First-principles data

* C at the Σ19 (116)[1-10] symmetric tilt grain boundary in bcc Mo, one solute atom per 0.61 nm²: r2SCAN meta-GGA (remark: not checked against measurements) surface segregation energy from an interstitial site in bulk Mo, solute at its most stable site on either fracture surface (negative if bound) -2.70 eV